Calculated properties

Q: What does r2SCAN give for tetragonal Ga5CrY (No. 123) (spins ferromagnetic)?
A: The volume is 18 Å³/atom.

Q: What does r2SCAN give for trigonal Sn3Al3Cu4 (No. 156)?
A: The density is 6.461 g/cm³, the mean distance to the nearest neighbour is 2.530 Å, the lattice constant a is 4.124 Å, the lattice constant c is 12.06 Å and the mean distance from the Al site to its 10 nearest neighbours is 2.830 Å.

Task: estimate the PBEsol result for ilmenite-type ZnTiO3 (R-3).
Answer: volume 10 Å³/atom

Task: estimate the bond-order (force field) result for rhombohedral Zn5Cd2Te7 (No. 160).
Answer: lowest optical phonon at the zone centre (negative if imaginary) 23.59 cm⁻¹

Task: estimate the WC result for CaNaAuGeS4 (C2).
Answer: computed smallest direct gap 1.790 eV

Q: What does PBEsol+SOC give for tetragonal SnCu14Mn (No. 123)?
A: The computed band gap is 0.0 eV.

Task: estimate the MACE-MPA-0 (machine-learned potential) result for MoCo5 (Cmmm).
Answer: volume 11 Å³/atom

Task: estimate the OFR2 result for monoclinic Ni4PtCo (No. 12).
Answer: density of states within about 0.2 eV of the Fermi level 1.093 states/eV per atom, spin polarisation near the Fermi level -70.63 % and largest spin moment on one atom 1.824 μB